Simulation summary

Formula & Symmetry & Functional & Softest optical mode frequency at q = 0 (negative if unstable) [cm-1] \\
\hline
tetragonal Mg$_4$Au$_3$Ga & P4/mmm, tetragonal & PET-OMat-S (machine-learned potential) & 44.45 \\
monoclinic K$_2$Li$_2$ThS$_4$ & C2/m, monoclinic & PET-MAD-S 1.6 (machine-learned potential) & 70.18 \\